rVV10 run on Ga4In2Te3S3 (Cm, monoclinic) finished: average electron effective mass = 0.16 m_e
SCAN+rVV10 run on AlInSc2N4 (Cmmm, orthorhombic), Mg on the Al site, substituted fraction x = 1/6 (remark: doubtful: it includes the strain energy of another functional's geometry) finished: ΔE_sub = 1.4 eV
DFT-r2SCAN run on ScAu5 (P-62m) finished: unit-cell parameter a = 5.029 Å, c-axis length = 4.900 Å
DFT-PBEsol run on AlMoW2 (Ama2, orthorhombic), vanadium on the Mo site, substituted fraction x = 1/8 finished: density of states within about 0.4 eV of the Fermi energy = 0.391 states/eV per atom